DFT results

Calculations on Pt2TiMgSr in I-4m2, no. 119 with HSE06 hybrid DFT yield a formation enthalpy of -0.79 eV/atom.